Simulation summary

formula & case & theory & remark & C_Q(¹⁷O) [MHz] & quadrupolar asymmetry parameter η_Q \\
\hline
a-In–Ga–Zn–O with cation ratio In:Ga:Zn = 3:2:1 & O atom (bonded to 4 In; 2.39 Å from the defect) at an O vacancy (charge +2; the missing O was bonded to 3 In; nearest metals In at 2.0 Å, In at 2.3 Å, In at 2.4 Å, Ga at 3.1 Å and Ga at 3.4 Å) & r2SCAN & such values missed their lab check; a learned potential made the glass & 3.92 & 0.57 \\